amorphous InGaZnO₄ (a-InGaZnO₄), 10 O atoms (those within 4 Å of the defect) at interstitial H (charge -1; as H on metal; nearest metals Ga at 1.6 Å, In at 2.5 Å, In at 2.8 Å, In at 3.1 Å and Ga at 3.2 Å)
functional: r²SCAN
remark: not checked against measurements; a learned potential made the glass; usually not the lowest form at this charge; without the cell's charged background, about 0.2 eV higher per unit of positive charge
mean O 1s binding energy shift in the initial-state approximation, relative to the same atoms without the defect: -0.18 eV